SCAN gives CrB (space group Cmcm) a theoretical band gap of 0.00 eV. Measurements on it find a band gap of 0 eV (orthorhombic, Bf type, metallic, no gap). HSE12 predicts that cubic MgCd₃O₄ (space group P4̄3m) (+1.5% [110] uniaxial strain, lateral dimensions fixed) has a theoretical band gap of 2.23 eV. HISS gives HfZr3Au2 (space group P4mm) a theoretical band gap of 0.00 eV. DFT-HSE06 predicts that CaLaSi2 (space group Pmc21) has a theoretical band gap of 0.00 eV. DFT-HSE06 gives Ag3SnF7 (space group Cm) a theoretical band gap of 2.75 eV. optB86b-vdW gives tetragonal ScPt₂Zn (space group I4/mmm) ([100] axis strained uniaxially by -1.5%) a theoretical band gap of 0.00 eV. DD-PBE0 predicts that SnGeSeTe (space group P21/m) (+1% uniaxial strain along [010]) (remark: doubtful: the step to a band edge, which was taken from another method's bands, may not hold here) has a theoretical band gap of 0.60 eV. DFT-PBEsol gives orthorhombic TaTi₃Co₂ (space group Fmm2) a theoretical band gap of 0.00 eV.